Sr2ZnRhO6 in P21/c by r2SCAN → rms displacement along one axis at 298 K (Sr) 0.090 Å, rms displacement along one axis at 298 K (Zn) 0.076 Å, rms displacement along one axis at 298 K (Rh) 0.061 Å, rms displacement along one axis at 298 K (O) 0.097 Å
MnBi₂CaO₆ in #146 by r2SCAN+U → rms displacement along one axis at 298 K (Ca) 0.083 Å, rms displacement along one axis at 298 K (Bi) 0.090 Å, rms displacement along one axis at 298 K (Mn) 0.070 Å, rms displacement along one axis at 298 K (O) 0.097 Å
SnCdAg₂SeS₃ in #8 by r2SCAN+rVV10 → rms displacement along one axis at 298 K (Ag) 0.231 Å, rms displacement along one axis at 298 K (Cd) 0.159 Å, rms displacement along one axis at 298 K (Sn) 0.120 Å, rms displacement along one axis at 298 K (Se) 0.164 Å, rms displacement along one axis at 298 K (S) 0.150 Å
ZnCu₂GeTe₃S in #8 by r2SCAN+rVV10 → rms displacement along one axis at 298 K (Cu) 0.124 Å, rms displacement along one axis at 298 K (Zn) 0.118 Å, rms displacement along one axis at 298 K (Ge) 0.096 Å, rms displacement along one axis at 298 K (Te) 0.099 Å, rms displacement along one axis at 298 K (S) 0.099 Å
berlinite (aluminum phosphate) by r2SCAN → rms displacement along one axis at 298 K (Al) 0.082 Å, rms displacement along one axis at 298 K (P) 0.081 Å, rms displacement along one axis at 298 K (O) 0.112 Å
orthorhombic silver sulfate by r2SCAN → rms displacement along one axis at 298 K (Ag) 0.154 Å, rms displacement along one axis at 298 K (S) 0.121 Å, rms displacement along one axis at 298 K (O) 0.175 Å
indium(III) selenide (In₂Se₃) in #9 by r2SCAN+rVV10 → rms displacement along one axis at 298 K (In) 0.127 Å, rms displacement along one axis at 298 K (Se) 0.130 Å
Cu2CdSnTe2S2 in Fmm2 by r2SCAN+rVV10 → rms displacement along one axis at 298 K (Cu) 0.143 Å, rms displacement along one axis at 298 K (Cd) 0.136 Å, rms displacement along one axis at 298 K (Sn) 0.107 Å, rms displacement along one axis at 298 K (Te) 0.114 Å, rms displacement along one axis at 298 K (S) 0.111 Å
HfMnSr₂S₅ in #36 by r2SCAN → rms displacement along one axis at 298 K (Sr) 0.113 Å, rms displacement along one axis at 298 K (Mn) 0.115 Å, rms displacement along one axis at 298 K (Hf) 0.093 Å, rms displacement along one axis at 298 K (S) 0.097 Å
Se₂F in #1 by r2SCAN+rVV10 → rms displacement along one axis at 298 K (Se) 0.143 Å, rms displacement along one axis at 298 K (F) 0.195 Å
Pd₂La₂AsPO₂ in #99 by r2SCAN → rms displacement along one axis at 298 K (La) 0.077 Å, rms displacement along one axis at 298 K (Pd) 0.101 Å, rms displacement along one axis at 298 K (As) 0.094 Å, rms displacement along one axis at 298 K (P) 0.099 Å, rms displacement along one axis at 298 K (O) 0.085 Å
AuLaO₃ in #11 by r2SCAN → rms displacement along one axis at 298 K (La) 0.075 Å, rms displacement along one axis at 298 K (Au) 0.072 Å, rms displacement along one axis at 298 K (O) 0.089 Å
BeCd₄S₅ in #82 by r2SCAN → rms displacement along one axis at 298 K (Cd) 0.122 Å, rms displacement along one axis at 298 K (Be) 0.106 Å, rms displacement along one axis at 298 K (S) 0.105 Å
Ga₂Te₂Se in #9 by r2SCAN+rVV10 → rms displacement along one axis at 298 K (Ga) 0.115 Å, rms displacement along one axis at 298 K (Te) 0.123 Å, rms displacement along one axis at 298 K (Se) 0.110 Å
HgCu₂SiTe₂Se₂ in #42 by r2SCAN+rVV10 → rms displacement along one axis at 298 K (Cu) 0.139 Å, rms displacement along one axis at 298 K (Hg) 0.170 Å, rms displacement along one axis at 298 K (Si) 0.099 Å, rms displacement along one axis at 298 K (Te) 0.109 Å, rms displacement along one axis at 298 K (Se) 0.112 Å
Sr2BiAlS5 in Cmc21 by r2SCAN → rms displacement along one axis at 298 K (Sr) 0.110 Å, rms displacement along one axis at 298 K (Bi) 0.099 Å, rms displacement along one axis at 298 K (Al) 0.095 Å, rms displacement along one axis at 298 K (S) 0.103 Å
BaRuSbO6 in P312 by r2SCAN → rms displacement along one axis at 298 K (Ba) 0.096 Å, rms displacement along one axis at 298 K (Ru) 0.071 Å, rms displacement along one axis at 298 K (Sb) 0.071 Å, rms displacement along one axis at 298 K (O) 0.094 Å
CoMn₂Sb in #44 by r2SCAN → rms displacement along one axis at 298 K (Mn) 0.093 Å, rms displacement along one axis at 298 K (Co) 0.125 Å, rms displacement along one axis at 298 K (Sb) 0.087 Å
Mn₂P₂S₇ in #5 by r2SCAN → rms displacement along one axis at 298 K (Mn) 0.135 Å, rms displacement along one axis at 298 K (P) 0.109 Å, rms displacement along one axis at 298 K (S) 0.132 Å
SrGeS₂ in #6 by r2SCAN → rms displacement along one axis at 298 K (Sr) 0.100 Å, rms displacement along one axis at 298 K (Ge) 0.107 Å, rms displacement along one axis at 298 K (S) 0.104 Å
Sn₂InSe₄ in #122 by r2SCAN+rVV10 → rms displacement along one axis at 298 K (In) 0.146 Å, rms displacement along one axis at 298 K (Sn) 0.128 Å, rms displacement along one axis at 298 K (Se) 0.128 Å
epsilon-vanadyl phosphate in #9 by r2SCAN → rms displacement along one axis at 298 K (V) 0.075 Å, rms displacement along one axis at 298 K (P) 0.070 Å, rms displacement along one axis at 298 K (O) 0.097 Å
SnCdCu₂Se₃S in #8 by r2SCAN → rms displacement along one axis at 298 K (Cu) 0.141 Å, rms displacement along one axis at 298 K (Cd) 0.130 Å, rms displacement along one axis at 298 K (Sn) 0.101 Å, rms displacement along one axis at 298 K (Se) 0.108 Å, rms displacement along one axis at 298 K (S) 0.107 Å
CoBaTeO₆ in #5 by r2SCAN+U → rms displacement along one axis at 298 K (Ba) 0.092 Å, rms displacement along one axis at 298 K (Co) 0.069 Å, rms displacement along one axis at 298 K (Te) 0.066 Å, rms displacement along one axis at 298 K (O) 0.090 Å
ε-zinc hydroxide by r2SCAN → rms displacement along one axis at 298 K (Zn) 0.112 Å, rms displacement along one axis at 298 K (O) 0.117 Å, rms displacement along one axis at 298 K (H) 0.159 Å
AgScSe₂O₈ in #12 by r2SCAN → rms displacement along one axis at 298 K (Ag) 0.179 Å, rms displacement along one axis at 298 K (Sc) 0.101 Å, rms displacement along one axis at 298 K (Se) 0.101 Å, rms displacement along one axis at 298 K (O) 0.139 Å
ScNaP₂S₆ in #43 by r2SCAN → rms displacement along one axis at 298 K (Na) 0.181 Å, rms displacement along one axis at 298 K (Sc) 0.126 Å, rms displacement along one axis at 298 K (P) 0.120 Å, rms displacement along one axis at 298 K (S) 0.141 Å
InYBr₆ in #5 by r2SCAN+rVV10 → rms displacement along one axis at 298 K (Y) 0.149 Å, rms displacement along one axis at 298 K (In) 0.142 Å, rms displacement along one axis at 298 K (Br) 0.162 Å
Ga₃In₂P₃S₃ in #25 by r2SCAN → rms displacement along one axis at 298 K (In) 0.107 Å, rms displacement along one axis at 298 K (Ga) 0.093 Å, rms displacement along one axis at 298 K (P) 0.089 Å, rms displacement along one axis at 298 K (S) 0.126 Å
BeCa₂Ge₂O₇ in #113 by r2SCAN → rms displacement along one axis at 298 K (O) 0.114 Å
Ag2CdSiTe3Se in Cm by r2SCAN+rVV10 → rms displacement along one axis at 298 K (Ag) 0.200 Å, rms displacement along one axis at 298 K (Cd) 0.163 Å, rms displacement along one axis at 298 K (Si) 0.114 Å, rms displacement along one axis at 298 K (Te) 0.143 Å, rms displacement along one axis at 298 K (Se) 0.137 Å
Ga₃ScN₄ in #8 by r2SCAN → rms displacement along one axis at 298 K (Sc) 0.064 Å, rms displacement along one axis at 298 K (Ga) 0.062 Å, rms displacement along one axis at 298 K (N) 0.068 Å